Po1 Sc1 (space group P63/mmc) was studied in PBEsol (remark: doubtful: it relaxed to a cell whose proportions differ from the given one's by over 8%; without LO-TO splitting), where its highest Γ-point phonon frequency equals 203 1/cm.

Within HSE06+D3(BJ), 1T-VTe2 (space group P-3m1) (shear strain of +2.25% between the [1-100] and [11-20] directions) (remark: without LO-TO splitting) is found to have a highest Γ-point phonon frequency of 287 1/cm.

spinel CdIn2O4 (space group Fd-3m) (+2.4% biaxial strain in the (111) plane) was studied in PBEsol (remark: without LO-TO splitting), where its highest Γ-point phonon frequency equals 559 1/cm.

As1 Sn1 Te2 Zr2 (space group P-4m2) was studied in rVV10 (remark: without LO-TO splitting), where its highest Γ-point phonon frequency equals 200 1/cm.

In1 Ru1 Sc2 (space group P4/mmm) (at 4.5 gigapascals) was studied in PBEsol (remark: without LO-TO splitting), where its highest Γ-point phonon frequency equals 309 1/cm.

ZrSe2Br2 (space group C2/m) (-3.6% biaxial strain in the (001) plane, other dimensions held) was studied in HSE06+D3 (remark: without LO-TO splitting), where its highest Γ-point phonon frequency equals 339 1/cm.

Ta4W3 (space group I4/mmm) was studied in EAM (force field) (remark: without LO-TO splitting), where its highest Γ-point phonon frequency equals 175 1/cm.

Ag2 Be1 Se4 Ti1 (space group I-4) (at 2 gigapascals) was studied in HSE06 (remark: without LO-TO splitting), where its highest Γ-point phonon frequency equals 472 1/cm.